DFT results

With r2SCAN meta-GGA, we obtain for AgGaSeS (Pmm2, #25) (superlattice with a 3 + 3 repeat) a GH of 19.91 GPa, a Hill-averaged Young's modulus of 54.07 GPa, a polycrystalline Poisson's ratio ν (Hill average) of 0.358, a longitudinal sound velocity vl (polycrystalline) of 4.161 km/s, a transverse wave speed cT in a polycrystalline solid of 1.959 km/s and a ΘD (elastic) of 230.5 K.
With PET-OMat-S (machine-learned potential), we obtain for intermetallic WIr2Ga (P4/mmm, #123) a GH of 114.8 GPa, a Hill-averaged Young's modulus of 299.4 GPa, a stiffness matrix element C11 of 491.8 GPa, a stiffness matrix element C12 of 127.0 GPa, a stiffness matrix element C13 of 176.1 GPa and a stiffness matrix element C33 of 356.1 GPa.
Calculations on LaYAl2O6 (lanthanum yttrium aluminum oxide) (P4/mmm, #123) (superlattice with a 1 + 1 repeat) with SevenNet-l3i5 (machine-learned potential) yield a GH of 115.0 GPa, a Hill-averaged Young's modulus of 289.2 GPa, a polycrystalline Poisson's ratio ν (Hill average) of 0.257, a longitudinal sound velocity vl (polycrystalline) of 7.745 km/s, a transverse wave speed cT in a polycrystalline solid of 4.428 km/s and a ΘD (elastic) of 664.9 K.
Calculations on MgAsP (I212121, #24) (superlattice with a 1 + 1 repeat) with DFT-LDA yield a GH of 19.34 GPa, a Hill-averaged Young's modulus of 50.30 GPa, a highest zone-center phonon frequency of the computed cell of 387.4 cm^-1, a polycrystalline Poisson's ratio ν (Hill average) of 0.300, a longitudinal sound velocity vl (polycrystalline) of 4.540 km/s and a transverse wave speed cT in a polycrystalline solid of 2.425 km/s.
Calculations on Co2InS2 (cobalt indium sulfide) (I4/mmm, #139) with SevenNet-0 (machine-learned potential) yield a GH of 14.51 GPa, a Hill-averaged Young's modulus of 39.24 GPa, a stiffness matrix element C11 of 81.33 GPa, a stiffness matrix element C12 of 51.52 GPa, a stiffness matrix element C13 of 34.27 GPa and a stiffness matrix element C33 of 40.22 GPa.
With EAM (force field), we obtain for molybdenum (Mo) a GH of 123.7 GPa, a Hill-averaged Young's modulus of 320.4 GPa, a stiffness matrix element C11 of 449.4 GPa, a stiffness matrix element C12 of 167.1 GPa, a stiffness matrix element C44 of 113.2 GPa and a polycrystalline Poisson's ratio ν (Hill average) of 0.295. When Mo (Im-3m) is measured, the shear modulus is 116 GPa (bcc), the Young's modulus is 324 GPa (wire), the C11 is 460 GPa (single crystal, 293 K, ultrasonic), the C12 is 176 GPa (bcc), the C44 is 109.2 GPa (bcc, 298 K) and the Poisson's ratio is 0.32 (bcc, 298 K).
With EAM (force field), we obtain for intermetallic PdPtNi6 (P-6m2, #187) (superlattice with a 1 + 1 repeat) a GH of 58.86 GPa, a Hill-averaged Young's modulus of 159.4 GPa, a highest zone-center phonon frequency of the computed cell of 287.3 cm^-1, a polycrystalline Poisson's ratio ν (Hill average) of 0.354, a longitudinal sound velocity vl (polycrystalline) of 4.741 km/s and a transverse wave speed cT in a polycrystalline solid of 2.253 km/s.
Calculations on ordered Zn0.5Cd0.5CN2 (P-3m1, #164) (superlattice with a 3 + 3 repeat) with GGA-PBEsol yield a GH of 24.19 GPa, a Hill-averaged Young's modulus of 67.53 GPa, a median optical transition energy E_med of 6.509 eV, a polycrystalline Poisson's ratio ν (Hill average) of 0.396, a longitudinal sound velocity vl (polycrystalline) of 5.565 km/s and a transverse wave speed cT in a polycrystalline solid of 2.308 km/s.
Calculations on Pb2CdSe3 (lead cadmium selenide) (Immm, #71) with GGA-PBEsol yield a GH of 25.23 GPa, a Hill-averaged Young's modulus of 66.04 GPa, a highest zone-center phonon frequency of the computed cell of 147.6 cm^-1, a polycrystalline Poisson's ratio ν (Hill average) of 0.309, a longitudinal sound velocity vl (polycrystalline) of 3.374 km/s and a transverse wave speed cT in a polycrystalline solid of 1.774 km/s.
Calculations on intermetallic Mg2LaSmCu4 (P-6m2, #187) (superlattice with a 1 + 1 repeat) with SevenNet-0 (machine-learned potential) yield a GH of 23.62 GPa, a Hill-averaged Young's modulus of 63.01 GPa, a highest zone-center phonon frequency of the computed cell of 204.1 cm^-1, a polycrystalline Poisson's ratio ν (Hill average) of 0.334, a longitudinal sound velocity vl (polycrystalline) of 3.926 km/s and a transverse wave speed cT in a polycrystalline solid of 1.962 km/s.
Calculations on SnPbBi2O4Cl2 (Amm2, #38) with MACE-MPA-0 (machine-learned potential) yield a GH of 16.10 GPa, a Hill-averaged Young's modulus of 43.49 GPa, a highest zone-center phonon frequency of the computed cell of 499.4 cm^-1, a polycrystalline Poisson's ratio ν (Hill average) of 0.351, a longitudinal sound velocity vl (polycrystalline) of 3.098 km/s and a transverse wave speed cT in a polycrystalline solid of 1.484 km/s.
Calculations on intermetallic Pt2CuAl3 (Cmmm, #65) with PET-OMat-S (machine-learned potential) yield a GH of 43.65 GPa, a Hill-averaged Young's modulus of 119.8 GPa, a highest zone-center phonon frequency of the computed cell of 322.4 cm^-1, a polycrystalline Poisson's ratio ν (Hill average) of 0.373, a longitudinal sound velocity vl (polycrystalline) of 4.557 km/s and a transverse wave speed cT in a polycrystalline solid of 2.053 km/s.
Calculations on MgZnSbN3 (Cm) (1 + 1 superlattice) with PET-OMat-S (machine-learned potential) yield a GH of 61.38 GPa, a Hill-averaged Young's modulus of 156.7 GPa, a highest zone-center phonon frequency of the computed cell of 705.0 cm^-1, a polycrystalline Poisson's ratio ν (Hill average) of 0.276, a longitudinal sound velocity vl (polycrystalline) of 6.219 km/s and a transverse wave speed cT in a polycrystalline solid of 3.458 km/s.
Calculations on LaCdSi (lanthanum cadmium silicide) (I41md, #109) with PET-MAD-S 1.6 (machine-learned potential) yield a GH of 30.46 GPa, a Hill-averaged Young's modulus of 80.04 GPa, a stiffness matrix element C11 of 103.6 GPa, a stiffness matrix element C12 of 48.22 GPa, a stiffness matrix element C13 of 53.27 GPa and a stiffness matrix element C33 of 134.8 GPa.
With PET-MAD-S 1.6 (machine-learned potential), we obtain for LaCuAuGaGe (P-4m2, #115) (superlattice with a 2 + 2 repeat) a GH of 38.21 GPa, a Hill-averaged Young's modulus of 100.4 GPa, a polycrystalline Poisson's ratio ν (Hill average) of 0.314, a longitudinal sound velocity vl (polycrystalline) of 3.893 km/s, a transverse wave speed cT in a polycrystalline solid of 2.027 km/s and a ΘD (elastic) of 251.6 K.
With SevenNet-l3i5 (machine-learned potential), we obtain for Ce2Se2BrCl (P-4m2) (1 + 1 superlattice) a GH of 25.20 GPa, a Hill-averaged Young's modulus of 65.76 GPa, a highest zone-center phonon frequency of the computed cell of 214.2 cm^-1, a polycrystalline Poisson's ratio ν (Hill average) of 0.305, a longitudinal sound velocity vl (polycrystalline) of 3.880 km/s and a transverse wave speed cT in a polycrystalline solid of 2.056 km/s.